Calculated properties

r2SCAN gives Ca3BC2H (P4/mmm) a formation energy of -0.27 eV/atom.
HSE06 gives CsSnBr3 (I4/mcm) a theoretical band gap of 0.94 eV.
r²SCAN+rVV10 predicts that K2PbS2 (P-3m1) has a net magnetic moment of 0.00 μB/atom.
phonons alone in r²SCAN, at 300 K gives CaZrB4 (P6/mmm) a mean free path of electrons at 300 K in r2SCAN of 11.0 nm.
r2SCAN gives TcIrSi2 (Fm-3m) a net magnetic moment of 0.00 μB/atom.
PBEsol, quasi-harmonic to first order gives Sm3Er3Tl2 (Im-3m) a mean linear thermal expansion at 300 K by PBEsol of 14.0 10⁻⁶/K, a mean linear thermal expansion from 300 to 1000 K by PBEsol of 14.3 10⁻⁶/K, a mean Grüneisen parameter at 300 K by PBEsol of 1.41 and a thermal pressure coefficient at 300 K by PBEsol of 2.19 MPa/K.
r2SCAN predicts that HoAg2Al (Fm-3m) has a formation energy of -0.35 eV/atom.
HSE06 predicts that CsSb4F13 (I-4) has a theoretical band gap of 6.05 eV.